| formula | space group | theory | elastic constant C11 [GPa] | elastic constant C12 [GPa] | elastic constant C13 [GPa] | elastic constant C22 [GPa] | elastic constant C23 [GPa] | elastic constant C33 [GPa] |
|---|---|---|---|---|---|---|---|---|
| MgZn2CrN4 | Pmn21 | r2SCAN meta-GGA | 242 | 124 | 107 | 245 | 101 | 267 |